Calculated properties

hexagonal GaN, silicon-iron pair (SiGa–FeGa), charge 0, C1 symmetry, local vibrational mode: the 5th highest of 8, mostly of atoms other than the defect's Si, in a phonon gap / DFT (r2SCAN) / share of the mode's kinetic energy (on an N 1.74 Å from the defect's Si) 0.56 / share of the mode's kinetic energy (on an N 1.79 Å from the defect's Si, the highest in share of 3 such) 0.08 / share of the mode's kinetic energy (on a nearby N) 0.07 / share of the mode's kinetic energy (on an N 1.79 Å from the defect's Si, the 2nd highest in share of 3 such) 0.06 / share of the mode's kinetic energy (on an N 1.79 Å from the defect's Si, the 3rd highest in share of 3 such) 0.05 / share of the mode's kinetic energy (on the defect's Si) 0.04
an NbOI2-type monolayer of NbOCl2, at +4% strain along the halogen-bridged axis with the other axis held, in a form with the cell's two metals shifted opposite ways, on the polar form's lattice / DFT (r2SCAN) (remark: not checked against measurements) / energy relative to the polar form 6.76 meV per 8-atom cell
α-cristobalite SiO2(101) with 4.9 single silanols per nm², reaction O-Ti(OMe)3* + H2O → O-Ti(OH)(OMe)2* + MeOH (co-reactant's ligand exchange; following O-H* + Ti(OMe)4 → O-Ti(OMe)3* + MeOH; the grafted Ti is bonded to one O and one OH of the surface), 1.63 nm² cell / RPBE//r2SCAN+rVV10 (remark: not checked against measurements) / adsorption energy before reaction (negative if bound) -0.29 eV / reaction energy (from the separated reactants to the separated products) -0.18 eV / reaction energy (from the separated reactants to the separated products, at the best site found) 0.07 eV / reaction energy (from the separated reactants to the adsorbed products, before desorption) -0.25 eV / desorption energy of the gaseous product 0.07 eV
monoclinic HfO2 in P2_1/c, silver on the hafnium site (AgHf), charge +2, spin 1/2, about C1 symmetry, nucleus: O with 3 Hf at 2.15 to 2.21 Å, with the most spin / DD-PBE0 on HSE06 geometries / isotropic ¹⁷O hyperfine coupling a -45.6 MHz / axial ¹⁷O hyperfine coupling b (A∥ = a + 2b) -117 MHz / quadrupole coupling eQVzz/h of ¹⁷O -12.6 MHz / net spin on the atom (in its Voronoi cell) 0.760 electrons